HfO₂ in the polar orthorhombic Pca2_1 structure with Al replacing 6.25% and Ce replacing 3.12% of the cations, charge-balanced by vacancies on 1.56% of the O sites, fully relaxed, single Hf₂₉Al₂CeO₆₃ SQS by HSE06 hybrid DFT (remark: not checked against measurements) → B_H 202 GPa, Hill-averaged shear modulus 99 GPa
silicon oxycarbide (amorphous, 9 at% C, 0 at% H, model formula Si₄₂C₁₀O₆₄), reaction Si-O + H2 → Si-H + H-O of one molecule with one Si-O bond, prior to gas exposure, at one typical 1.61 Å bond between the Si to be attacked (bound to 4 O) and the leaving O (bound to 2 Si, bond angle 121°) by r2SCAN+rVV10 (remark: the glass is a bond-switching model) → Bader charge on the attacked Si atom 3.25 e, AIM charge on the departing oxygen atom -1.62 e
V_O defect in the interface region of a-HfO₂ on a-In₂O₃, 1.6 Å into the amorphous In2O3 from interface 2, total charge +1, reaction: H in the O vacancy → the vacancy + H on a nearby anion by r2SCAN + transition-state theory with a kT/h prefactor (remark: one path at one site in one model; may include a change elsewhere in the stack; not checked against measurements) → log10(k_forward [s⁻¹]), ZPE included, at 125 °C -0.9, log10(k_forward [s⁻¹]), ZPE included, at 400 °C 5.0
a-In–Ga–Zn–O with cation ratio In:Ga:Zn = 3:1:2, Zn atom (bonded to 4 O; 2.70 Å from the defect) at interstitial H (charge -1; as a hydroxyl; nearest metals In at 2.4 Å, In at 2.5 Å, Ga at 2.6 Å, Zn at 2.7 Å and Zn at 2.8 Å) by r2SCAN meta-GGA (remark: such values missed their lab check; a learned potential made the glass; metals trap two of the electrons, and in HSE06 such forms are almost never as stable as charge +1; the sign means little, as η is near 1) → ⁶⁷Zn NQCC (C_Q) 19.3 MHz, EFG tensor asymmetry 0.96
gaseous BH(NMe2), name: (dimethylamido)hydridoboron by ωB97M-V//ωB97X-D3(BJ) (remark: not checked against measurements) → VIE 7.43 eV, IP_ad 6.24 eV
Sr in place of Zr at the 180° domain wall on (010) in polar orthorhombic (Pca21) ZrO2, with the tetragonal pattern reversed and the polar layers in register, which is locally Pbca, charge -2, defect at (0, 0, 0) of the non-polar parent's cell, one defect per 54 Å² of wall, wall moving with oxygen crossing the cation plane by r2SCAN+rVV10 (remark: not checked against measurements) → activation energy for motion of an equal area of pristine domain wall 0.656 eV
a-In–Ga–Zn–O with cation ratio In:Ga:Zn = 2:1:1, Zn atom (with a share of the trapped electrons; neighbours O at 1.93, 2.01 and 2.22 Å; nearest metal Ga at 2.37 Å; 4.56 Å from the defect) at an O vacancy holding one H (charge -1; as H on metal; the missing O was bonded to 3 In and 1 Ga; nearest metals In at 1.8 Å, In at 2.4 Å, Ga at 2.6 Å, In at 3.5 Å and In at 3.6 Å) by r2SCAN meta-GGA (remark: a learned potential made the glass; it may ionize in a larger cell; metals trap two of the electrons, and in HSE06 such forms are almost never as stable as charge +1; includes a lasting rearrangement of the glass) → sphere-projected s population difference for the same atom (defective minus defect-free) 0.10
short-circuited Pt(111)/wurtzite AlN(0001)/Pt(111) capacitor, 6-cation-layer film, fcc Pt electrodes strained to the film's lattice, monodomain, sharp interfaces by RPBE on r2SCAN+rVV10 geometries (remark: the same calculation in r2SCAN+rVV10 missed its lab check; the film is so thin that its interfaces distort its middle; an electrode reconstructed; includes any change in the interface's bonding) → ferroelectric modulation of the electron barrier height (polarisation away from minus towards the electrode) -0.01 eV
(101)-oriented α-cristobalite SiO₂ with a single-silanol surface concentration of 4.9 × 10¹⁴ cm⁻², N atom (in C4H14HfN3; bonded to 2 C and Hf; one of 2 alike) of the adsorbed product of the step O-Hf(C5H5)(NMe2)2* + NH3 → O-Hf(NH2)(NMe2)2* + CpH (earlier: HfCp(NMe2)3 binds at O-H and loses NMe2 as HNMe2), adsorbate coverage of 0.61 per nm² by r2SCAN ΔSCF on r2SCAN+rVV10 geometries (remark: not checked against measurements; the product may have lower forms) → N 1s core-level shift relative to N bonded to 2 C and one Hf in gas-phase CpHf(NMe2)3 0.04 eV, initial-state N 1s CLS (ref.: N bonded to 2 C and Hf in gas-phase HfCp(NMe2)3) 0.43 eV, final-state component of the N 1s CLS vs N bonded to 2 C and Hf in HfCp(NMe2)3(g) -0.39 eV
gas-phase reaction WCl5 + HOSiH2OSiH2OH → W(OSiH2OSiH2OH)Cl4 + HCl, path: proton relay through the neighboring OH; second reactant: a molecular model of a pair of neighbouring silanols; surface modeled: silica by transition-state theory with Eckart tunneling on r2SCAN-D4//ωB97X-D3(BJ) (remark: not checked against measurements; the direct proton transfer may be lower; overstated, as the saddle lies below the reactants; strong spin-orbit coupling is left out) → log10 k_HPL at 100 °C (k in cm³/molecule/s) -12.1, log10 k_HPL at 200 °C (k in cm³/molecule/s) -13.1, log10 k_HPL at 300 °C (k in cm³/molecule/s) -13.7, log10 k_HPL at 400 °C (k in cm³/molecule/s) -14.1
a-In–Ga–Zn–O with cation ratio In:Ga:Zn = 2:3:1, O atom (bonded to 1 In, 1 Ga and 1 Zn; 2.80 Å from the defect) at an O vacancy holding one H (charge +1; as H on metal; the missing O was bonded to 2 In, 1 Ga and 1 Zn; nearest metals Ga at 1.8 Å, In at 2.1 Å, Zn at 2.5 Å, In at 2.5 Å and In at 3.6 Å) by LAK on r2SCAN geometries (remark: such values missed their lab check; a learned potential made the glass) → C_Q (e²qQ/h) of ¹⁷O 4.65 MHz
hexafluorobutadiene adsorbed on bare NiAl(110), coverage 1.08 per nm², intact by r2SCAN+rVV10 (remark: at best metastable, as a reacted form is lower in r2SCAN+rVV10) → net QTAIM charge of the adsorbate -0.10 e, ΔΦ -0.29 eV